Calculated properties

Ga3AlInN5 (P2/m)
functional: DFT (PBEsol)
remark: doubtful
hole effective mass (harmonic mean over directions): 0.673 mₑ

ZrSnSi2O8 (P1)
functional: DFT (PBEsol)
remark: doubtful
hole effective mass (harmonic mean over directions): 2.956 mₑ

HgPbTe2 (R3m), isolated sheet, 2-layer stack
functional: PW91
hole effective mass (harmonic mean over directions): 0.823 mₑ

ZnMg2Si3N6 (Cm)
functional: PBE+D3(BJ)
remark: doubtful
hole effective mass (harmonic mean over directions): 0.799 mₑ

ordered GeSe0.5S1.5 (P1)
functional: DFT (PBEsol)
remark: doubtful
hole effective mass (harmonic mean over directions): 2.046 mₑ

HgCd3Se2S2 (Pm)
functional: PBE+D3
hole effective mass (harmonic mean over directions): 0.131 mₑ

CdMgCs2Br6 (P-3m1)
functional: DFT (PBE)
hole effective mass (harmonic mean over directions): 1.496 mₑ
highest zone-center phonon frequency of the computed cell: 266.0 cm⁻¹
excess enthalpy over a mechanical mixture of P63/mmc CsCdBr3 and P63/mmc CsMgBr3: 1.443 meV atom⁻¹

Al4GaInN6 (Cm)
functional: PBE+D3(BJ)
remark: doubtful
hole effective mass (harmonic mean over directions): 0.769 mₑ